Calculated properties

PBEsol on HSE06 geometries gives Sc at the Ge position (Sc_Ge) in tetragonal germanium dioxide (charge 0, spin 1/2, about Cs symmetry, nucleus: Ge with 6 O at 1.88 to 1.91 Å, 4.32 Å from the atom with the most spin, mean of 2 alike) an e²qQ/h of ⁷³Ge of 15.6 MHz and a spin density integrated over the atom's Voronoi cell of -0.001 electrons.